Calculated properties

| Compound | Case | Method | Electron affinity [eV] |
|---|---|---|---|
| tin disulfide (SnS2) | nanosheet | r2SCAN+rVV10 | 5.18 |
| InSe | sheet, two layers, parallel, Se over Se | optB86b-vdW | 4.75 |